Simulation summary

| Compound | Space group | Method | Remark | Energy of mixing from Sn4Hg2S3Te3 and Sn4Hg2Se3Te3 in the Pm structure [meV/atom] |
|---|---|---|---|---|
| monoclinic Sn₄Hg₂Se₂STe₃ | #6 | SCAN+rVV10 | doubtful: it includes the strain energy of another functional's geometry | -0.883 |